## Ca₂Ag₂Ga in C2/m
DFT-r2SCAN results
width of hyperbolic range: 0.00 eV
mean interband ε2 from 800 to 2500 nm: 38

## Sc₅Rh₄Ir in P4/mmm
DFT-r2SCAN results
width of hyperbolic range: 0.00 eV
mean interband ε2 from 800 to 2500 nm: 47

## Nb3Rh2Pt in P4/mmm
DFT-r2SCAN results
width of hyperbolic range: 0.00 eV
mean interband ε2 from 800 to 2500 nm: 32

## CaPdBi₂ in P4/nmm
r2SCAN+rVV10 results
width of hyperbolic range: 0.00 eV
mean interband ε2 from 800 to 2500 nm: 44

## Y₂Mg₃Ag₄ in P-3m1
DFT-r2SCAN results
width of hyperbolic range: 0.00 eV
mean interband ε2 from 800 to 2500 nm: 36

## MgRhSn₄ in I4/mcm
DFT-r2SCAN results
width of hyperbolic range: 0.00 eV
mean interband ε2 from 800 to 2500 nm: 42

## SrAg₄Sn₂ in P4₂/mnm
DFT-r2SCAN results
width of hyperbolic range: 0.00 eV
mean interband ε2 from 800 to 2500 nm: 35

## YPt₈P₂ in C2/m
DFT-r2SCAN results
width of hyperbolic range: 0.00 eV
mean interband ε2 from 800 to 2500 nm: 43

## CoPd₇ in I4/mmm
DFT-r2SCAN results
width of hyperbolic range: 0.00 eV
mean interband ε2 from 800 to 2500 nm: 53

## ScCoC₂ in P4/nmm
DFT-r2SCAN results
width of hyperbolic range: 0.00 eV
mean interband ε2 from 800 to 2500 nm: 34

## YHfPt in P4/nmm
DFT-r2SCAN results
width of hyperbolic range: 0.00 eV
mean interband ε2 from 800 to 2500 nm: 18

## Ca2YNi4Ga2 in C2/m
DFT-r2SCAN results
width of hyperbolic range: 0.00 eV
mean interband ε2 from 800 to 2500 nm: 31

## LiEuCo₄P₄ in P4/mmm
DFT-r2SCAN results
width of hyperbolic range: 0.00 eV
mean interband ε2 from 800 to 2500 nm: 29

## La2Rh3Ir3B4 in P2/m
DFT-r2SCAN results
width of hyperbolic range: 0.00 eV
mean interband ε2 from 800 to 2500 nm: 23

## YPd₂Zn₄ in P4₂/mnm
DFT-r2SCAN results
width of hyperbolic range: 0.00 eV
mean interband ε2 from 800 to 2500 nm: 38

## BaSrPd₂Tl₄ in Amm2
DFT-r2SCAN results
width of hyperbolic range: 0.00 eV
mean interband ε2 from 800 to 2500 nm: 34